Calculations on Sc2SrTe4 (P2/m, No. 10) with GAM yield a hole effective mass (harmonic mean over directions) of 0.290 m_0, a G_VRH of 17.66 GPa, an E_VRH of 43.94 GPa, a maximum phonon frequency at Γ (simulation cell) of 217.9 cm-1, a νH of 0.244 and a polycrystalline longitudinal elastic wave velocity vl of 3.378 km s⁻¹. Calculations on SrBaRbO6I (R3, No. 146) with DFT-r2SCAN (remark: doubtful) yield a hole effective mass (harmonic mean over directions) of 2.790 m_0. With DFT-r2SCAN, we obtain for ordered Cs0.5Rb0.5O (Imm2, No. 44) a hole effective mass (harmonic mean over directions) of 2.006 m_0. Calculations on MgCa3PSbI2 (Pm, No. 6) with DFT-r2SCAN yield a hole effective mass (harmonic mean over directions) of 0.549 m_0. With r²SCAN+rVV10, we obtain for Pb3Zn3Te4Se2 (P1) a hole effective mass (harmonic mean over directions) of 0.393 m_0, a G_VRH of 11.87 GPa, an E_VRH of 30.51 GPa, a maximum phonon frequency at Γ (simulation cell) of 250.2 cm-1, a mixing energy relative to PbZnSe2 and PbZnTe2 in the R3m structure of 5.247 meV/atom and a νH of 0.285. With DFT-PBEsol, we obtain for In2ZnS2TeSe (P1, No. 1) a hole effective mass (harmonic mean over directions) of 0.233 m_0, a G_VRH of 18.22 GPa, an E_VRH of 46.51 GPa, a maximum phonon frequency at Γ (simulation cell) of 301.7 cm-1, a mixing energy relative to ZnIn2S2Se2 and ZnIn2S2Te2 in the P1 structure of 2.481 meV/atom and a νH of 0.276. Calculations on VNaOCl4 (C2, No. 5) with rVV10 (remark: doubtful) yield a hole effective mass (harmonic mean over directions) of 3.244 m_0. Calculations on ordered In0.5Al0.5BN2 (I-4, No. 82) with DFT-r2SCAN yield a hole effective mass (harmonic mean over directions) of 1.255 m_0.